DFT results

When a Ga atom (bonded to 5 O; to 6 O without the defect; 2.12 Å from the defect) at an O vacancy (charge +2; the missing O was bonded to 3 Ga and 1 Zn; nearest metals Ga at 2.1 Å, Ga at 2.3 Å, Ga at 2.8 Å, Zn at 2.9 Å and Ga at 3.1 Å) in amorphous gallium-zinc oxide (5:1 Ga:Zn) is calculated with DFT (r2SCAN) (remark: such values missed their lab check; a learned potential made the glass; includes a lasting rearrangement of the glass), the quadrupole coupling C_Q of ⁷¹Ga is 20.9 MHz and the field-gradient asymmetry η is 0.62.
We ran HSE06 on r2SCAN geometries on a Ga atom (bonded to 4 O; 2.75 Å from the defect) at interstitial H (charge -1; as a hydroxyl; nearest metals Ga at 2.4 Å, In at 2.4 Å, Ga at 2.6 Å, Ga at 2.7 Å and Ga at 3.3 Å) in amorphous In-Ga-Zn oxide (In:Ga:Zn = 1:4:1) (remark: such values missed their lab check; a learned potential made the glass; metals trap two of the electrons, and in HSE06 such forms are almost never as stable as charge +1; includes a lasting rearrangement of the glass) and found that its quadrupole coupling C_Q of ⁷¹Ga is -17.1 MHz.
When a Ga atom (bonded to 4 O; 3.03 Å from the defect) at interstitial H (charge -1; as H on metal; nearest metals Ga at 1.6 Å, In at 2.4 Å, Zn at 2.9 Å, Ga at 2.9 Å and Ga at 3.0 Å) in a-InGaZnO (In:Ga:Zn = 1:3:6) is calculated with HSE06 on r2SCAN geometries (remark: such values missed their lab check; a learned potential made the glass; usually not the lowest form at this charge), the quadrupole coupling C_Q of ⁷¹Ga is -29.4 MHz.
When a Ga atom (bonded to 4 O at 1.82 to 1.85 Å) in low-density amorphous InGaZnO$_{4}$ (5.53 g/cm³) (undefected host, quenched structure no. 7) is calculated with HSE06 on r2SCAN geometries (remark: such values missed their lab check; a learned potential made the glass), the quadrupole coupling C_Q of ⁷¹Ga is -7.4 MHz.